Computed values

a rhombohedral intermetallic BaAgZn$_2$(11$\bar{2}$0) slab (No. 160) (film thickness 6.7 Å) was studied in r2SCAN+SOC, where its density of states within about 0.2 eV of the Fermi level equals 0.449 states/eV per atom.